{"compound": "monoclinic LaCuSe2 (lanthanum copper selenide)", "space_group": "P2_1/c, No. 14", "method": "r2SCAN with HSE06 band edges", "p-type doping limit above the VBM [eV]": 0.00, "n-type doping limit (E_CBM − EF) [eV]": 0.96}
{"compound": "monoclinic SrRu3O9 (strontium ruthenium oxide)", "space_group": "P2_1/m, No. 11", "system": "(021) facet, 2 O termination above O and, on the other side, O termination above O and Ru2O", "method": "r²SCAN", "mean surface excess energy per unit area [J/m²]": 0.82, "mean direction-averaged surface stress (tensile positive) [N/m]": -0.4}
{"compound": "o-HfO2", "space_group": "Pca2_1, No. 29", "system": "Al-for-Hf substitution next to an Y-for-Hf substitution (Al_Hf–Y_Hf)", "method": "HSE06", "binding energy for Fermi level in the middle of the gap (energy released on pairing) [eV]": -0.01, "binding energy for Fermi level at the conduction band minimum (energy released on pairing) [eV]": -0.01, "binding energy for neutral pair from neutral constituents (energy released on pairing) [eV]": 1.34}
{"compound": "trigonal MnCoGe (manganese cobalt germanide)", "space_group": "P3m1, No. 156", "system": "(10-12) facet, Ge termination above Co and 2 Mn", "method": "r²SCAN", "vacuum work function [eV]": 4.42}
{"compound": "cubic Ga7AlP8 (gallium aluminum phosphide)", "space_group": "F-43m, No. 216", "system": "(100) facet, half a plane of Ga termination above 4 P, from the bulk band edges", "method": "HSE06", "ionisation energy [eV]": 5.34}
{"compound": "MoO3", "space_group": "Pc", "method": "r2SCAN+rVV10", "exfoliation energy per unit area [meV/Å²]": 31.9, "exfoliation energy per atom [meV per atom]": 52, "interlayer binding energy without relaxation of the isolated layer [meV/Å²]": 63.2, "exfoliation energy from a more stable stacking [meV/Å²]": 50.3, "work function difference ΔΦ between the two faces of the monolayer [eV]": 3.04}
{"compound": "orthorhombic CaPd5P2 (calcium palladium phosphide)", "space_group": "Immm, No. 71", "system": "(103) facet, P termination above 2 Pd", "method": "r²SCAN", "average surface stress (fxx + fyy)/2 (positive in tension) [N/m]": 1.5}
{"compound": "BaGa(BO3)F2", "space_group": "P63/m", "system": "Be on B's site, in the growth that favours it most", "method": "r2SCAN with HSE06 band edges", "formation energy ΔEf with the Fermi level at the center of the bandgap [eV]": 1.04}
{"compound": "Ni3(BO3)2 kotoite", "system": "(011) facet, O termination above NiO", "method": "r2SCAN+U", "E_CBM − ESS (lowest unoccupied surface state) [eV]": 0.57, "average surface stress (fxx + fyy)/2 (positive in tension) [N/m]": 0.4}
{"compound": "Rh2O3(II)-type Ga2O3", "system": "interstitial H atom (H_i), in the growth that favours it most", "method": "r2SCAN with HSE06 band edges", "defect formation energy of the +1 charge state for EF at the valence band edge [eV]": -1.42, "defect formation energy of the 0 charge state for EF at the valence band edge [eV]": 2.86}
{"compound": "hexagonal Sr2Zn2Sb2O", "space_group": "P6_3/mmc, No. 194", "system": "(0001) facet, Zn termination above Sb, from the bulk band edges", "method": "HSE06", "electron affinity [eV]": 3.65}
{"compound": "tetragonal Y3Ni4B4C3", "space_group": "I4/mmm, No. 139", "system": "(103) facet, half a plane of Y termination above Y and Ni", "method": "r²SCAN", "average surface stress (fxx + fyy)/2 (positive in tension) [N/m]": 0.7}
{"compound": "monoclinic Ag2CdGeTe3Se", "space_group": "Cm, No. 8", "system": "vacant Ag site (Vac_Ag), in the growth that favours it most", "method": "r2SCAN+rVV10 with HSE06 band edges", "formation energy ΔEf with the Fermi level at the center of the bandgap [eV]": 0.14}
{"compound": "G-La2Si2O7", "method": "r²SCAN", "Si–O nearest-neighbor distance [Å]": 1.61, "La–O nearest-neighbor distance [Å]": 2.30}
{"compound": "AgScP2S6", "space_group": "P-31c", "system": "F on S's site, in the growth that favours it most", "method": "r2SCAN+rVV10 with HSE06 band edges", "defect formation energy of the -1 charge state for EF at the valence band edge [eV]": 2.94}
{"compound": "orthorhombic Sc2Zn5In intermetallic", "space_group": "Amm2, No. 38", "method": "r²SCAN", "cell volume per atom [A^3/atom]": 17.2}
{"compound": "TiSn2O4", "space_group": "P42/mbc", "system": "Ti on Sn's site", "method": "r2SCAN with HSE06 band edges", "remark": "further charges may be stable", "N_unpaired (q = +2)": 0.00, "N_unpaired (q = +1)": 1}
{"compound": "Ba2Ti4O9F2", "space_group": "C2/m", "system": "Cr on Ti's site, site 4i at 0.17 0 0.23", "method": "r2SCAN with HSE06 band edges", "remark": "further charges may be stable", "ZPL energy for electron capture by the +1 charge state [eV]": 2.14, "structural relaxation energy after a defect of charge +1 captures an electron [eV]": 0.95, "mean phonon energy Eph for capture of an electron by the +1 charge state [meV]": 82, "lower-bound estimate of the Huang–Rhys parameter S for electron trapping in charge state +1": 11.6, "classical barrier height Eb for radiationless electron capture at defect charge +1 [eV]": 0.38, "PL peak position for radiative electron capture by the +1 charge state [eV]": 1.19}
{"compound": "tetragonal DyNi2Ge2 (dysprosium nickel germanide)", "space_group": "I4/mmm, No. 139", "system": "(101) facet, Dy termination above Ni and, on the other side, Ni termination above Ge", "method": "r²SCAN", "mean surface excess energy per unit area [J/m²]": 1.65, "mean direction-averaged surface stress (tensile positive) [N/m]": 0.7}
{"compound": "ruarsite (RuAsS)", "space_group": "P2_1/c, No. 14", "system": "(100) facet, S termination above Ru, from the bulk band edges", "method": "r²SCAN", "electron affinity [eV]": 5.05}
{"compound": "tetragonal SrFeB (strontium iron boride)", "space_group": "P4/nmm, No. 129", "method": "r2SCAN+rVV10", "cell volume per atom [A^3/atom]": 20.0}
{"compound": "cubic Ag7PS6", "space_group": "P2_13, No. 198", "system": "(111) facet, 3 S termination above 6 Ag, 3 Ag, 3 Ag (out of Ag3S) and 4 S, from the bulk band edges", "method": "r²SCAN", "electron affinity [eV]": 4.20}
{"compound": "orthorhombic CaGaO(BO3)", "space_group": "Ccc2, No. 37", "system": "vacant B site (Vac_B)", "method": "r2SCAN with HSE06 band edges", "(-2/-1) thermodynamic transition level above the valence band edge [eV]": 3.78, "(-2/-1) thermodynamic transition level below the conduction band edge [eV]": 2.07, "(-3/-2) thermodynamic transition level above the valence band edge [eV]": 4.39, "(-3/-2) thermodynamic transition level below the conduction band edge [eV]": 1.46}
{"compound": "rhombohedral Ba2La2ZnW2O12", "space_group": "R-3, No. 148", "system": "(01-12) facet, O termination above La, from the bulk band edges", "method": "r²SCAN", "electron affinity [eV]": 1.69}